Relaxed structures from a DFT study of an In vacancy near the interface of pseudomorphic In0.5Ga0.5As on InP(001)

They can include metastable forms and reference structures, such as a clean host or a free molecule. Learned potentials proposed many of the starting structures, and made any amorphous part.

A periodic cell (As56Ga24In71P40, charge +3), relaxed in r2SCAN:
191
Lattice="11.8138 0 0 0 11.8138 0 0 0 35.5036" pbc="T T T"
As 4.379 1.553 0.764
As 10.286 1.552 0.76
As 1.538 4.316 0.761
As 7.446 4.315 0.762
As 4.379 7.46 0.761
As 10.286 7.458 0.763
As 1.538 10.223 0.762
As 7.446 10.223 0.761
Ga 2.954 2.933 2.225
Ga 8.863 2.929 2.223
In 0.004 5.884 2.185
In 5.91 5.886 2.182
Ga 2.957 8.839 2.224
Ga 8.862 8.838 2.224
In 0.003 11.794 2.184
In 5.909 11.791 2.184
As 1.601 1.437 3.681
As 7.51 1.433 3.678
As 4.304 4.432 3.675
As 10.214 4.424 3.677
As 1.605 7.342 3.677
As 7.508 7.343 3.679
As 4.306 10.336 3.679
As 10.212 10.337 3.675
In 5.901 2.929 5.099
In 11.81 2.93 5.115
Ga 2.956 5.888 5.141
Ga 8.86 5.88 5.133
In 0.001 8.842 5.1
In 5.903 8.837 5.111
Ga 2.951 11.791 5.141
Ga 8.858 11.787 5.14
As 10.219 1.45 6.611
As 4.315 1.461 6.603
As 1.59 4.407 6.607
As 7.487 4.401 6.596
As 4.311 7.37 6.614
As 10.225 7.364 6.591
As 1.588 10.308 6.605
As 7.491 10.31 6.609
Ga 2.947 2.928 8.042
Ga 8.835 2.917 8.033
In 0.011 5.907 8.046
In 5.907 5.884 8.049
Ga 8.855 8.821 8.028
Ga 2.949 8.846 8.057
In 0.001 11.784 8.057
In 5.894 11.788 8.054
As 1.598 1.453 9.536
As 7.479 1.457 9.546
As 4.305 4.409 9.532
As 10.21 4.407 9.49
As 7.494 7.368 9.534
As 4.302 10.319 9.547
As 10.217 10.279 9.522
As 1.587 7.379 9.559
In 11.791 2.942 10.931
Ga 8.863 5.865 10.921
Ga 8.83 11.737 10.928
In 5.857 2.914 11.002
Ga 2.97 5.904 10.971
In 5.896 8.839 10.987
In 11.811 8.855 11.027
Ga 2.945 11.795 10.992
As 10.254 1.384 12.394
As 1.592 4.374 12.443
As 4.274 1.444 12.52
As 7.481 4.459 12.463
As 10.157 7.333 12.491
As 4.316 7.363 12.481
As 7.481 10.328 12.47
As 1.584 10.36 12.512
Ga 8.575 2.626 13.569
In 0.252 6.14 13.737
Ga 2.983 8.878 13.916
Ga 8.856 8.889 13.922
In 11.811 0.009 14.005
Ga 2.922 2.941 13.96
In 5.866 5.883 13.98
In 5.899 11.789 13.962
As 7.517 1.511 15.425
As 4.283 4.384 15.413
As 7.47 7.434 15.388
As 4.285 10.341 15.434
As 10.221 10.302 15.407
As 1.537 1.545 15.544
As 1.636 7.441 15.473
Ga 8.942 0.035 16.825
As 11.786 3.053 16.766
Ga 2.959 0.001 16.936
In 5.887 2.967 16.904
Ga 2.933 5.846 16.857
In 0.002 8.901 16.926
In 5.877 8.898 16.95
Ga 8.572 6.265 17.18
As 10.471 1.488 18.227
As 1.48 4.35 18.273
As 7.461 4.496 18.345
As 4.359 7.235 18.338
As 7.515 10.466 18.323
As 4.424 1.358 18.352
As 10.333 7.317 18.389
As 1.574 10.402 18.369
In 2.984 2.879 19.93
In 8.961 2.96 19.896
In 2.986 8.82 19.937
In 0.081 0.018 19.96
In 0.009 5.814 19.961
In 5.906 5.899 19.992
In 8.877 8.905 19.961
In 5.959 11.789 19.977
P 1.504 1.486 21.439
P 7.446 1.501 21.355
P 4.435 4.384 21.387
P 10.363 4.39 21.438
P 1.482 7.347 21.364
P 7.397 7.404 21.391
P 4.469 10.296 21.393
P 10.386 10.358 21.385
In 8.888 0.006 22.888
In 5.946 2.937 22.889
In 2.968 5.887 22.887
In 8.868 5.91 22.894
In 0.025 8.84 22.885
In 5.927 8.849 22.927
In 2.993 11.783 22.896
In 0.028 2.936 22.954
P 4.467 1.458 24.338
P 7.402 4.423 24.345
P 4.442 7.359 24.348
P 10.356 7.377 24.341
P 1.503 10.312 24.34
P 7.416 10.338 24.344
P 10.354 1.456 24.371
P 1.508 4.426 24.368
In 2.987 2.932 25.845
In 0.016 5.902 25.848
In 5.921 5.889 25.846
In 2.972 8.84 25.848
In 8.882 8.852 25.844
In 0.025 11.785 25.846
In 5.932 11.8 25.847
In 8.874 2.945 25.852
P 1.5 1.456 27.295
P 7.4 1.463 27.306
P 4.451 4.414 27.306
P 10.354 4.423 27.301
P 1.493 7.37 27.307
P 7.4 7.37 27.295
P 4.451 10.322 27.297
P 10.358 10.321 27.306
In 0.018 2.935 28.78
In 5.923 2.937 28.795
In 2.968 5.888 28.793
In 8.873 5.894 28.791
In 0.016 8.843 28.795
In 5.923 8.843 28.786
In 2.972 11.795 28.791
In 8.878 11.798 28.793
P 4.438 1.468 30.255
P 10.349 1.471 30.251
P 1.495 4.403 30.252
P 7.404 4.408 30.254
P 4.439 7.376 30.252
P 10.344 7.376 30.256
P 1.498 10.313 30.255
P 7.404 10.312 30.252
In 0.011 5.887 31.712
In 5.918 5.889 31.713
In 0.013 11.797 31.712
In 5.919 11.795 31.712
In 2.964 2.934 31.754
In 8.874 2.936 31.753
In 2.966 8.842 31.755
In 8.871 8.843 31.755
P 1.481 1.435 33.208
P 7.388 1.436 33.205
P 4.446 4.436 33.206
P 10.353 4.436 33.207
P 1.48 7.341 33.206
P 7.388 7.342 33.207
P 4.447 10.344 33.207
P 10.354 10.344 33.206
In 0.007 2.934 34.653
In 5.914 2.933 34.653
In 2.961 5.887 34.707
In 8.868 5.887 34.708
In 0.007 8.84 34.654
In 5.914 8.84 34.653
In 2.961 11.794 34.708
In 8.868 11.794 34.706

A periodic cell (As56Ga24In71P40, charge +3), relaxed in r2SCAN:
191
Lattice="11.8138 0 0 0 11.8138 0 0 0 35.5036" pbc="T T T"
As 4.374 1.554 0.768
As 10.282 1.553 0.766
As 1.534 4.319 0.766
As 7.441 4.318 0.769
As 4.375 7.461 0.767
As 10.283 7.459 0.768
As 1.534 10.226 0.768
As 7.441 10.225 0.767
Ga 2.95 2.936 2.235
Ga 8.86 2.933 2.234
In 5.905 5.888 2.197
In 11.813 5.885 2.198
Ga 2.953 8.842 2.234
Ga 8.858 8.84 2.234
In 5.904 11.793 2.196
In 11.811 11.795 2.197
As 1.595 1.442 3.685
As 7.506 1.437 3.682
As 4.299 4.433 3.683
As 10.21 4.426 3.686
As 1.601 7.345 3.681
As 7.506 7.345 3.685
As 4.301 10.338 3.685
As 10.207 10.338 3.683
In 5.901 2.933 5.112
In 11.806 2.931 5.131
Ga 8.857 5.883 5.148
In 5.902 8.84 5.121
In 11.809 8.839 5.113
Ga 2.946 11.796 5.147
Ga 2.95 5.891 5.152
Ga 8.853 11.792 5.151
As 4.311 1.464 6.604
As 10.21 1.455 6.62
As 1.585 4.412 6.614
As 7.487 4.403 6.605
As 4.312 7.37 6.617
As 10.221 7.366 6.604
As 1.58 10.314 6.605
As 7.489 10.313 6.615
Ga 2.954 2.939 8.049
Ga 8.857 8.832 8.048
Ga 8.836 2.928 8.057
In 5.905 5.884 8.062
In 11.807 5.894 8.065
Ga 2.944 8.849 8.052
In 5.893 11.797 8.059
In 11.799 11.779 8.065
As 1.586 1.463 9.518
As 4.316 4.407 9.547
As 10.202 4.406 9.526
As 1.587 7.381 9.543
As 7.503 7.361 9.538
As 4.298 10.323 9.541
As 10.208 10.291 9.546
As 7.469 1.46 9.553
Ga 2.938 0.002 10.964
In 5.885 2.933 11.033
In 11.797 2.927 10.96
Ga 2.962 5.907 10.96
Ga 8.858 5.879 10.975
In 5.907 8.846 10.971
In 11.803 8.831 11.02
Ga 8.831 11.771 10.959
As 10.206 1.427 12.421
As 1.574 4.433 12.421
As 4.254 1.458 12.51
As 7.523 4.411 12.497
As 10.22 7.312 12.496
As 4.322 7.367 12.462
As 7.482 10.316 12.472
As 1.574 10.373 12.467
Ga 2.974 8.904 13.843
Ga 8.866 2.86 13.884
Ga 2.857 2.969 13.894
In 0.015 5.835 13.949
In 5.923 5.901 13.923
Ga 8.84 8.808 13.882
In 5.878 11.789 13.923
In 11.74 11.787 13.933
As 1.582 7.447 15.334
As 7.475 1.477 15.378
As 4.298 4.355 15.389
As 7.535 7.353 15.415
As 10.198 10.245 15.382
As 4.27 10.335 15.408
As 1.419 1.567 15.458
As 10.305 4.235 15.451
Ga 3.271 6.21 16.509
Ga 8.87 11.8 16.741
Ga 2.882 0.029 16.829
Ga 8.907 5.824 16.829
In 5.947 2.966 16.898
In 0.033 8.883 16.894
In 5.948 8.894 16.862
As 0.045 3.018 17.002
As 10.348 1.428 18.16
As 4.365 1.387 18.283
As 7.479 4.512 18.326
As 10.328 7.245 18.28
As 4.401 7.3 18.336
As 1.548 10.44 18.329
As 7.497 10.454 18.306
In 8.899 2.925 19.84
In 0 0.02 19.888
In 5.958 5.897 19.922
In 8.878 8.848 19.874
In 2.969 8.887 19.877
In 5.931 11.792 19.929
In 3.185 2.682 20.174
In 11.589 6.087 20.201
P 7.416 1.486 21.347
P 10.359 10.327 21.342
P 1.427 1.457 21.436
P 10.332 4.332 21.427
P 4.463 4.444 21.398
P 1.534 7.395 21.39
P 7.399 7.4 21.375
P 4.457 10.305 21.38
In 5.959 2.931 22.903
In 2.965 5.891 22.929
In 8.843 5.904 22.895
In 0.006 8.881 22.895
In 5.929 8.851 22.905
In 2.979 11.764 22.902
In 8.871 11.795 22.858
In 0.017 2.944 22.987
P 4.449 1.461 24.328
P 10.351 7.373 24.325
P 7.406 10.334 24.338
P 10.33 1.439 24.357
P 1.5 4.429 24.384
P 7.398 4.422 24.36
P 4.451 7.373 24.351
P 1.492 10.319 24.359
In 8.873 8.849 25.841
In 5.923 11.799 25.842
In 2.983 2.929 25.86
In 8.871 2.932 25.861
In 0.002 5.911 25.859
In 5.915 5.896 25.862
In 2.971 8.839 25.862
In 0.006 11.795 25.86
P 1.491 1.457 27.3
P 7.388 1.459 27.306
P 4.446 4.415 27.31
P 10.347 4.42 27.301
P 1.486 7.371 27.31
P 7.4 7.372 27.299
P 4.446 10.327 27.299
P 10.347 10.316 27.306
In 0.012 2.938 28.793
In 5.918 2.936 28.805
In 2.962 5.889 28.804
In 8.868 5.892 28.802
In 0.009 8.845 28.805
In 5.919 8.846 28.795
In 2.965 11.795 28.802
In 8.868 11.795 28.8
P 4.432 1.468 30.258
P 10.341 1.47 30.251
P 1.49 4.404 30.257
P 7.399 4.407 30.258
P 4.435 7.377 30.253
P 10.34 7.374 30.259
P 1.492 10.313 30.258
P 7.398 10.312 30.258
In 0.006 5.888 31.724
In 5.913 5.89 31.723
In 0.006 11.798 31.722
In 5.913 11.795 31.724
In 2.959 2.935 31.767
In 8.869 2.935 31.764
In 2.962 8.842 31.765
In 8.867 8.842 31.766
P 1.475 1.435 33.211
P 7.383 1.436 33.21
P 4.441 4.437 33.211
P 10.348 4.436 33.212
P 1.476 7.343 33.21
P 7.383 7.342 33.211
P 4.441 10.344 33.212
P 10.349 10.344 33.21
In 0.003 2.934 34.665
In 5.91 2.935 34.665
In 2.957 5.889 34.719
In 8.864 5.888 34.72
In 0.004 8.841 34.665
In 5.91 8.841 34.665
In 2.956 11.795 34.72
In 8.864 11.795 34.718

A periodic cell (As56Ga24In71P40, charge +2, net moment 1 μB), relaxed in r2SCAN:
191
Lattice="11.8138 0 0 0 11.8138 0 0 0 35.5036" pbc="T T T"
As 4.379 1.56 0.762
As 10.287 1.559 0.76
As 1.542 4.323 0.762
As 7.449 4.322 0.763
As 4.379 7.467 0.762
As 10.286 7.465 0.762
As 1.541 10.23 0.763
As 7.447 10.228 0.763
Ga 2.963 2.945 2.244
Ga 8.873 2.942 2.244
In 0.011 5.897 2.2
In 5.918 5.898 2.199
Ga 8.869 8.848 2.244
Ga 2.964 8.851 2.244
In 0.01 11.806 2.201
In 5.916 11.803 2.2
As 1.612 1.449 3.69
As 7.522 1.443 3.688
As 4.317 4.443 3.688
As 10.228 4.439 3.69
As 1.615 7.352 3.689
As 7.521 7.351 3.691
As 4.316 10.348 3.69
As 10.222 10.348 3.687
In 5.924 2.946 5.137
In 0.014 8.855 5.139
In 5.922 8.853 5.145
In 0.018 2.949 5.152
Ga 2.971 5.901 5.179
Ga 8.877 5.895 5.176
Ga 2.966 11.809 5.176
Ga 8.873 11.801 5.179
As 4.337 1.476 6.622
As 10.241 1.469 6.629
As 1.613 4.423 6.636
As 7.514 4.414 6.625
As 4.335 7.381 6.632
As 10.243 7.38 6.622
As 1.601 10.329 6.624
As 7.511 10.322 6.633
Ga 8.876 2.94 8.093
Ga 2.988 2.953 8.098
In 0.025 5.914 8.105
In 5.932 5.899 8.1
Ga 8.88 8.845 8.094
Ga 2.968 8.862 8.091
In 0.016 11.805 8.109
In 5.92 11.811 8.102
As 1.623 1.479 9.557
As 7.514 1.472 9.573
As 4.355 4.418 9.579
As 10.243 4.418 9.551
As 1.614 7.403 9.573
As 7.527 7.373 9.571
As 4.324 10.333 9.566
As 10.236 10.315 9.57
Ga 2.97 0.005 11.027
In 0.037 2.962 11.023
Ga 2.995 5.925 11.008
Ga 8.891 5.883 11.021
In 5.922 8.852 11.028
Ga 8.862 11.785 11.019
In 5.95 2.951 11.078
In 0.023 8.87 11.069
As 10.255 1.448 12.453
As 4.319 1.47 12.523
As 7.572 4.426 12.544
As 1.627 4.468 12.47
As 10.253 7.335 12.505
As 4.344 7.377 12.506
As 7.499 10.33 12.512
As 1.605 10.386 12.53
Ga 8.973 2.911 13.949
Ga 2.984 3.022 13.934
Ga 8.853 8.795 13.92
Ga 2.984 8.887 13.939
In 0.001 0.054 14.008
In 0.085 5.928 13.998
In 5.949 5.908 13.985
In 5.893 11.794 14.001
As 7.527 1.527 15.426
As 4.369 4.402 15.433
As 1.629 7.467 15.438
As 10.252 10.253 15.384
As 1.557 1.645 15.464
As 10.4 4.331 15.478
As 7.557 7.349 15.466
As 4.274 10.336 15.472
Ga 8.571 11.501 16.587
Ga 2.98 5.916 16.803
Ga 2.871 0.027 16.917
Ga 8.914 5.805 16.922
In 5.869 8.789 16.92
As 0.002 2.885 16.992
In 5.938 2.959 16.99
In 0.024 8.875 16.988
As 1.491 4.467 18.185
As 4.355 1.374 18.337
As 10.285 7.266 18.342
As 7.646 4.322 18.429
As 4.336 7.245 18.38
As 7.413 10.386 18.367
As 1.334 10.63 18.417
In 11.396 0.389 19.858
In 9.23 2.548 19.853
In 2.894 2.916 19.884
In 5.983 5.808 19.916
In 11.785 5.83 19.93
In 8.887 8.828 19.929
In 2.858 8.931 19.867
In 5.886 0.015 19.972
P 4.411 4.385 21.336
P 1.455 7.369 21.331
P 1.399 1.482 21.356
P 7.407 1.478 21.368
P 10.335 4.34 21.375
P 7.367 7.375 21.37
P 4.412 10.296 21.366
P 10.337 10.352 21.35
In 5.899 2.929 22.847
In 2.953 5.899 22.824
In 8.854 5.865 22.827
In 11.797 8.852 22.834
In 2.909 11.801 22.815
In 0.021 2.963 22.913
In 5.885 8.832 22.873
In 8.822 11.763 22.867
P 4.406 1.449 24.3
P 10.321 1.449 24.319
P 1.498 4.444 24.345
P 7.371 4.41 24.314
P 4.413 7.355 24.328
P 10.324 7.36 24.3
P 1.463 10.318 24.31
P 7.357 10.304 24.346
In 2.959 2.936 25.809
In 8.852 2.928 25.801
In 5.902 5.884 25.807
In 11.805 5.907 25.806
In 2.939 8.847 25.804
In 8.854 8.828 25.808
In 5.881 11.799 25.805
In 11.799 11.795 25.801
P 1.47 1.456 27.272
P 7.369 1.457 27.276
P 4.431 4.412 27.287
P 10.33 4.416 27.27
P 1.468 7.373 27.286
P 7.376 7.358 27.283
P 4.417 10.32 27.282
P 10.33 10.315 27.277
In 5.907 2.936 28.765
In 11.809 2.938 28.75
In 2.949 5.892 28.761
In 8.858 5.886 28.764
In 5.902 8.844 28.757
In 11.808 8.849 28.766
In 2.944 11.8 28.764
In 8.853 11.796 28.755
P 4.421 1.468 30.239
P 10.327 1.469 30.231
P 1.478 4.405 30.234
P 7.389 4.404 30.242
P 4.422 7.376 30.238
P 10.328 7.375 30.239
P 1.478 10.316 30.243
P 7.385 10.312 30.236
In 2.952 2.94 31.736
In 8.863 2.937 31.738
In 0 5.892 31.695
In 5.907 5.894 31.696
In 2.953 8.847 31.738
In 8.859 8.846 31.737
In 5.906 11.799 31.696
In 11.81 11.803 31.696
P 1.471 1.44 33.199
P 7.379 1.438 33.199
P 4.438 4.44 33.198
P 10.346 4.439 33.199
P 1.472 7.346 33.199
P 7.379 7.346 33.199
P 4.438 10.347 33.199
P 10.344 10.347 33.198
In 0.005 2.943 34.653
In 5.912 2.942 34.652
In 2.958 5.896 34.705
In 8.865 5.894 34.705
In 0.004 8.849 34.652
In 5.911 8.849 34.652
In 2.957 11.803 34.705
In 8.864 11.801 34.706

A periodic cell (As56Ga24In71P40, charge +2, net moment 1 μB), relaxed in r2SCAN:
191
Lattice="11.8138 0 0 0 11.8138 0 0 0 35.5036" pbc="T T T"
As 4.382 1.561 0.767
As 10.29 1.56 0.766
As 1.542 4.327 0.767
As 7.449 4.325 0.768
As 4.382 7.468 0.767
As 10.29 7.466 0.767
As 1.541 10.234 0.768
As 7.448 10.232 0.767
Ga 2.963 2.946 2.237
Ga 8.873 2.943 2.238
In 0.011 5.897 2.201
In 5.918 5.899 2.2
Ga 8.869 8.85 2.237
Ga 2.964 8.852 2.237
In 0.01 11.807 2.201
In 5.916 11.804 2.2
As 7.522 1.446 3.688
As 1.611 1.453 3.691
As 4.316 4.441 3.688
As 10.227 4.436 3.691
As 1.615 7.355 3.689
As 7.52 7.355 3.691
As 4.316 10.347 3.69
As 10.221 10.347 3.687
In 0.015 2.947 5.141
In 5.92 2.945 5.124
In 0.011 8.853 5.126
In 5.919 8.851 5.133
Ga 2.968 5.9 5.162
Ga 8.875 5.895 5.158
Ga 2.964 11.808 5.159
Ga 8.871 11.801 5.162
As 4.333 1.474 6.616
As 10.236 1.466 6.625
As 1.61 4.423 6.63
As 7.51 4.414 6.617
As 4.332 7.379 6.627
As 10.24 7.377 6.616
As 1.599 10.328 6.617
As 7.508 10.322 6.628
Ga 2.983 2.95 8.074
Ga 8.868 2.938 8.069
In 0.02 5.911 8.084
In 5.927 5.895 8.079
Ga 8.876 8.842 8.07
Ga 2.963 8.859 8.066
In 0.012 11.799 8.087
In 5.915 11.808 8.081
As 1.618 1.475 9.544
As 10.236 4.414 9.537
As 7.506 1.47 9.562
As 4.349 4.415 9.569
As 1.61 7.4 9.561
As 7.522 7.37 9.558
As 4.318 10.33 9.554
As 10.231 10.309 9.559
Ga 2.963 0 10.999
In 0.026 2.954 10.991
Ga 2.988 5.92 10.982
Ga 8.884 5.878 10.991
In 5.915 8.847 10.998
In 0.017 8.861 11.045
Ga 8.857 11.783 10.987
In 5.938 2.945 11.056
As 10.247 1.444 12.44
As 1.617 4.456 12.449
As 4.303 1.466 12.514
As 7.566 4.421 12.528
As 10.246 7.323 12.491
As 4.338 7.374 12.489
As 7.496 10.325 12.488
As 1.599 10.381 12.514
Ga 8.964 2.908 13.923
Ga 2.963 3.017 13.913
Ga 8.847 8.79 13.883
Ga 2.979 8.883 13.909
In 11.807 0.046 13.979
In 0.079 5.911 13.969
In 5.941 5.903 13.952
In 5.894 11.791 13.963
As 7.523 1.524 15.41
As 4.355 4.399 15.407
As 7.55 7.349 15.437
As 1.623 7.454 15.411
As 10.244 10.247 15.362
As 4.278 10.334 15.443
As 1.53 1.638 15.466
As 10.395 4.316 15.475
Ga 8.566 11.497 16.553
Ga 2.966 5.904 16.77
Ga 2.892 0.034 16.874
In 5.909 2.941 16.946
Ga 8.921 5.825 16.877
In 0.003 8.845 16.943
In 5.869 8.79 16.889
As 11.788 2.867 17.014
As 1.482 4.458 18.175
As 4.35 1.37 18.33
As 4.331 7.238 18.345
As 10.28 7.259 18.335
As 7.415 10.386 18.347
As 7.558 4.403 18.367
As 1.414 10.542 18.358
In 2.916 2.941 19.86
In 5.945 5.854 19.925
In 11.81 5.85 19.909
In 8.87 8.819 19.898
In 2.904 8.892 19.872
In 5.879 11.811 19.943
In 11.674 0.157 19.978
In 9.004 2.819 19.961
P 4.414 4.393 21.342
P 1.466 7.37 21.337
P 7.388 1.449 21.381
P 1.454 1.528 21.396
P 10.379 4.388 21.41
P 7.368 7.385 21.375
P 4.422 10.295 21.37
P 10.306 10.328 21.368
In 2.957 5.901 22.843
In 2.945 11.792 22.847
In 5.893 2.947 22.866
In 8.847 5.897 22.857
In 0.003 8.843 22.855
In 5.894 8.84 22.89
In 8.838 11.78 22.897
In 0.017 2.959 22.953
P 4.421 1.456 24.319
P 10.326 1.452 24.344
P 7.379 4.416 24.321
P 4.419 7.36 24.335
P 10.332 7.372 24.318
P 1.471 10.323 24.317
P 1.504 4.448 24.358
P 7.367 10.312 24.354
In 2.965 2.942 25.833
In 8.853 2.939 25.828
In 0 5.91 25.831
In 5.906 5.891 25.825
In 2.948 8.849 25.823
In 8.86 8.84 25.833
In 5.895 11.802 25.831
In 11.811 11.794 25.827
P 1.478 1.46 27.283
P 7.377 1.463 27.29
P 4.439 4.417 27.297
P 10.335 4.422 27.282
P 1.475 7.379 27.296
P 7.382 7.363 27.291
P 4.423 10.324 27.29
P 10.338 10.32 27.291
In 0.002 2.943 28.769
In 5.911 2.941 28.787
In 2.955 5.896 28.781
In 8.863 5.892 28.784
In 5.907 8.848 28.776
In 0.001 8.851 28.787
In 2.952 11.803 28.784
In 8.86 11.801 28.778
P 4.426 1.472 30.249
P 10.335 1.474 30.241
P 1.483 4.409 30.243
P 4.428 7.38 30.247
P 10.333 7.379 30.249
P 7.391 10.316 30.244
P 7.394 4.409 30.251
P 1.484 10.319 30.252
In 0.005 5.895 31.711
In 5.911 5.897 31.712
In 0.002 11.806 31.712
In 5.911 11.802 31.711
In 2.957 2.943 31.752
In 8.867 2.941 31.753
In 2.958 8.85 31.753
In 8.863 8.85 31.753
P 1.475 1.443 33.206
P 7.383 1.441 33.206
P 4.441 4.443 33.205
P 10.35 4.442 33.206
P 1.476 7.349 33.206
P 7.383 7.349 33.207
P 4.442 10.35 33.207
P 10.348 10.35 33.205
In 0.008 2.945 34.662
In 5.915 2.944 34.661
In 2.961 5.898 34.714
In 8.868 5.896 34.714
In 0.007 8.851 34.661
In 5.914 8.851 34.661
In 2.96 11.805 34.714
In 8.867 11.803 34.715

A periodic cell (As56Ga24In71P40, charge +2, net moment 1 μB), relaxed in r2SCAN:
191
Lattice="11.8138 0 0 0 11.8138 0 0 0 35.5036" pbc="T T T"
As 4.37 1.559 0.763
As 10.277 1.557 0.762
As 1.533 4.322 0.761
As 7.44 4.321 0.763
As 4.372 7.466 0.763
As 10.278 7.464 0.763
As 1.533 10.229 0.762
As 7.44 10.228 0.762
Ga 2.946 2.939 2.244
Ga 8.855 2.936 2.244
In 5.903 5.892 2.201
In 11.809 5.889 2.201
Ga 2.95 8.846 2.244
Ga 8.855 8.844 2.244
In 5.901 11.797 2.2
In 11.807 11.798 2.201
As 1.593 1.441 3.69
As 7.504 1.436 3.688
As 4.299 4.436 3.688
As 10.209 4.43 3.69
As 1.599 7.345 3.687
As 7.505 7.345 3.691
As 4.301 10.341 3.691
As 10.206 10.341 3.69
In 5.897 2.934 5.138
In 5.899 8.841 5.145
In 11.806 8.839 5.139
In 11.802 2.932 5.152
Ga 2.947 5.892 5.179
Ga 8.855 5.885 5.176
Ga 2.943 11.798 5.176
Ga 8.85 11.792 5.179
As 4.309 1.464 6.625
As 10.21 1.455 6.636
As 1.583 4.409 6.629
As 7.487 4.402 6.623
As 4.312 7.369 6.634
As 10.222 7.363 6.625
As 1.58 10.312 6.622
As 7.488 10.31 6.633
Ga 2.947 2.939 8.093
Ga 8.835 2.926 8.098
In 5.902 5.882 8.102
In 11.808 5.888 8.108
Ga 2.943 8.847 8.094
Ga 8.855 8.83 8.091
In 5.891 11.794 8.101
In 11.798 11.778 8.105
As 1.582 1.458 9.551
As 7.47 1.459 9.58
As 4.311 4.405 9.572
As 10.202 4.398 9.557
As 1.59 7.376 9.57
As 7.501 7.358 9.567
As 4.299 10.318 9.571
As 10.211 10.287 9.573
In 11.788 2.915 11.022
Ga 2.963 5.906 11.018
Ga 8.855 5.873 11.027
In 5.903 8.839 11.029
Ga 2.935 11.808 11.02
Ga 8.831 11.766 11.009
In 5.876 2.927 11.078
In 11.803 8.821 11.069
As 10.199 1.409 12.47
As 4.254 1.452 12.544
As 1.571 4.43 12.453
As 7.507 4.408 12.523
As 10.221 7.305 12.53
As 4.327 7.361 12.512
As 7.482 10.315 12.507
As 1.574 10.356 12.505
Ga 8.842 2.857 13.934
Ga 2.853 2.967 13.949
Ga 8.842 8.804 13.94
Ga 2.973 8.897 13.92
In 0.012 5.824 14.008
In 5.933 5.898 14
In 5.877 11.784 13.985
In 11.741 11.764 13.997
As 7.457 1.476 15.433
As 4.299 4.351 15.426
As 1.574 7.439 15.384
As 10.198 10.225 15.438
As 1.425 1.548 15.478
As 10.27 4.232 15.464
As 7.551 7.356 15.472
As 4.269 10.343 15.466
Ga 3.254 6.19 16.587
Ga 8.846 11.776 16.803
Ga 2.912 0.074 16.921
Ga 8.955 5.851 16.917
In 5.957 8.903 16.921
In 5.888 2.92 16.99
As 0.011 2.995 16.994
In 11.803 8.817 16.988
As 10.333 1.413 18.185
As 7.47 4.506 18.338
As 1.539 10.428 18.342
As 4.179 1.558 18.429
As 10.491 7.063 18.418
As 4.411 7.308 18.367
As 7.489 10.449 18.38
In 0.038 0.05 19.93
In 5.841 0.071 19.916
In 8.93 2.963 19.884
In 2.595 3.332 19.853
In 0.429 5.491 19.858
In 8.966 8.762 19.867
In 2.936 8.865 19.929
In 5.938 5.865 19.972
P 7.412 1.495 21.336
P 10.368 10.325 21.331
P 1.489 1.54 21.375
P 4.417 4.403 21.369
P 10.424 4.398 21.356
P 1.487 7.342 21.352
P 7.412 7.398 21.367
P 4.457 10.319 21.37
In 2.969 0.015 22.827
In 5.925 2.95 22.848
In 8.914 5.892 22.814
In 0.025 8.842 22.834
In 8.869 11.795 22.825
In 11.803 2.917 22.913
In 3.002 5.93 22.868
In 5.938 8.861 22.873
P 10.324 1.437 24.345
P 4.45 1.47 24.315
P 1.501 4.433 24.32
P 7.416 4.432 24.3
P 4.465 7.392 24.347
P 10.358 7.377 24.31
P 1.498 10.335 24.3
P 7.409 10.34 24.328
In 8.863 2.945 25.809
In 2.969 2.952 25.802
In 0.023 5.9 25.801
In 5.941 5.895 25.805
In 8.882 8.848 25.805
In 2.967 8.866 25.808
In 0.016 11.788 25.806
In 5.92 11.811 25.808
P 1.49 1.466 27.271
P 7.39 1.47 27.287
P 4.452 4.425 27.276
P 10.35 4.426 27.272
P 1.49 7.381 27.278
P 7.404 7.376 27.283
P 4.444 10.338 27.284
P 10.353 10.323 27.286
In 0.011 2.943 28.751
In 5.914 2.945 28.766
In 2.967 5.899 28.756
In 8.876 5.895 28.764
In 0.012 8.847 28.766
In 5.919 8.851 28.758
In 2.962 11.809 28.764
In 8.871 11.803 28.762
P 4.43 1.478 30.243
P 10.341 1.478 30.235
P 1.492 4.413 30.232
P 7.398 4.414 30.239
P 4.434 7.384 30.236
P 10.342 7.381 30.243
P 1.491 10.321 30.239
P 7.397 10.32 30.238
In 2.956 2.945 31.738
In 8.867 2.942 31.737
In 0.009 5.892 31.697
In 5.912 5.896 31.697
In 2.96 8.849 31.737
In 8.866 8.849 31.738
In 0.005 11.803 31.696
In 5.912 11.802 31.697
P 1.473 1.443 33.199
P 7.381 1.442 33.199
P 4.44 4.445 33.199
P 10.348 4.442 33.199
P 1.475 7.349 33.199
P 7.381 7.349 33.2
P 4.44 10.35 33.2
P 10.347 10.35 33.199
In -0.001 2.939 34.654
In 5.906 2.94 34.653
In 2.954 5.894 34.706
In 8.861 5.893 34.705
In 0 8.846 34.653
In 5.907 8.847 34.653
In 2.953 11.801 34.705
In 8.86 11.8 34.705
